Simulation summary

1. ordered In0.5Ga0.5N in Cm: DFT-PBE hole mass (harmonic mean over directions) 0.215 m_e
2. Fe4Pd in I4/mmm: EAM (force field) (remark: without LO-TO splitting) highest zone-center phonon 268 cm-1
3. Mg7Ti in P-6m2, +1.5% (0001) biaxial strain: SevenNet-l3i5 (machine-learned potential) volume 22.4 Å³/atom
4. zinc germanium dinitride in R-3m: DFT-PBEsol lowest optical phonon at the zone centre (negative if imaginary) 93.25 cm⁻¹
5. Mg4Ta2Se9 in P-3c1: SevenNet-0 (machine-learned potential) lowest optical phonon at the zone centre (negative if imaginary) 22.55 cm⁻¹
6. ScTaZnAs in Pmmn: PET-OMAD-S (machine-learned potential) (remark: without LO-TO splitting) highest zone-center phonon 316 cm-1
7. lithium bismuthate in R-3: SevenNet-l3i5 (machine-learned potential) shear modulus (Hill average) 16.70 GPa, Young's modulus (Hill average) 46.06 GPa, elastic constant C11 154.6 GPa, elastic constant C12 73.19 GPa, elastic constant C13 22.60 GPa, elastic constant C33 78.44 GPa
8. IrCo3 in Pm-3m: DFT-r2SCAN density of states within about 0.2 eV of the Fermi level 0.835 states/eV per atom, spin polarisation near the Fermi level -48.77 %, largest spin moment on one atom 2.094 μB